DFT results

PBEsol on HSE06 geometries predicts that the C_Si-V_O associate in quartz (SiO2) (space group P3_221, #154) (charge -1, spin 1/2, about C1 symmetry, nucleus: O with 2 Si at 1.62 to 1.65 Å, 3.08 Å from the atom with the most spin) has an a_iso(¹⁷O) of -11.1 MHz, an axial component of the ¹⁷O hyperfine tensor, (A∥ − A_iso)/2 of -1.06 MHz, a ¹⁷O quadrupolar coupling constant CQ of -6.00 MHz and a Voronoi spin population of the atom of 0.011 electrons.
LAK on r2SCAN geometries gives an O atom (bonded to 1 Ga and 2 Zn; 3.74 Å from the defect) at an O vacancy (charge 0; the missing O was bonded to 1 Ga and 2 Zn; nearest metals Zn at 1.8 Å, Zn at 2.4 Å, Ga at 3.5 Å, Zn at 3.6 Å and Zn at 3.6 Å) in amorphous InGaZnO4 (remark: such values missed their lab check; a learned potential made the glass; it may ionize in a larger cell; includes a lasting rearrangement of the glass) an oxygen-17 quadrupolar coupling C_Q of -3.77 MHz.
transition-state theory on rev-vdW-DF2//r2SCAN+rVV10 predicts that butyltrihydroxysilane adsorbed on a-HfO2 slab with 6.7 surface OH per nm² (1.19 nm² surface unit cell) (remark: not checked against measurements; one patch of a glass that a learned potential made) has an Ea(molecular desorption, 250 °C) in the Arrhenius rate law of 1.56 eV, a common logarithm of k_des in s⁻¹ for the molecularly adsorbed species leaving intact at 150 °C of 1.9, a common logarithm of k_des in s⁻¹ for the molecularly adsorbed species leaving intact at 250 °C of 5.5, a common logarithm of k_des in s⁻¹ for the molecularly adsorbed species leaving intact at 350 °C of 7.9 and a common logarithm of k_des in s⁻¹ for the molecularly adsorbed species leaving intact at 450 °C of 9.6.
DD-r2SCAN predicts that S on Si's site in diamond cubic Si (space group Fd-3m) (net spin 1 μB at charge +1 and 0 μB at charge 0) (remark: such values missed their lab check) has a full width at half maximum of the emission band at 0 K for electron capture at charge +1 of 0.06 eV and a full width at half maximum of the emission band at 0 K for hole capture at charge 0 of 0.06 eV.
rev-vdW-DF2 predicts that CH3CH(CH3)NC(CH3)NC(CH2)CH3* dissociation to CH3CH(CH3)NC(CH3)NC(CH2)CH2* + H* at the (111) surface of copper has a carbon-hydrogen distance in the activated complex (bond being broken) of 1.64 Å, an abs(ν_imag) at the TS, rigid slab of 1062 1/cm, a net QTAIM charge on the adsorbate in the transition state of -0.67 e and a ΔZPE‡ (forward) of -0.20 eV.
RPBE//rev-vdW-DF2 predicts that decomposition of adsorbed CHCHC to adsorbed CHC and adsorbed CH on the Ru(10-11) surface (remark: not checked against measurements) has a reaction energy E_rxn, non-interacting separate adsorbates of -0.63 eV.
RPBE//rev-vdW-DF2 predicts that bond scission in MoO(HCl)(NH)Cl* to give MoO(NH)Cl* and HCl* on a β-Mo2N(001) slab terminated by Mo and N atoms has an activation energy from the adsorbed reactant of 0.00 eV.
HSE06 on r2SCAN geometries predicts that the single Shockley stacking fault (4,2) on (0001) in SiC (space group P6_3mc, #186) (6H, Zhdanov sequence towards the Si face, 3% out-of-plane compression, work done against this fixed stress included, periodic images of the fault 44 Å apart) (remark: not checked against measurements; a shift away from the gap comes only from the repetition) has a theoretical decrease in band gap of 0.240 eV, a ΔEv relative to the perfect crystal of -0.009 eV and a conduction-band-edge shift with respect to the defect-free crystal, ΔE_CBM of -0.249 eV.
transition-state theory with Eckart tunneling on ωB97M-V//ωB97X-D3(BJ) predicts that the gas-phase reaction HfCl4 + Si(OH)(CH3)(OSiH3)2 → Hf(OSi(CH3)(OSiH3)2)Cl3 + HCl (second reactant: a molecular model of a silanol beside a methyl; surface modeled: a low-k organosilicate) (remark: not checked against measurements; another of the model's groups binds in the highest saddle, which may lie too low; overstated, as the saddle lies below the reactants) has a log10 k at 100 °C (high-pressure limit, k in cm³ molecule⁻¹ s⁻¹) of -12.8, a log10 k at 200 °C (high-pressure limit, k in cm³ molecule⁻¹ s⁻¹) of -13.6, a log10 k at 300 °C (high-pressure limit, k in cm³ molecule⁻¹ s⁻¹) of -14.1 and a log10 k at 400 °C (high-pressure limit, k in cm³ molecule⁻¹ s⁻¹) of -14.4.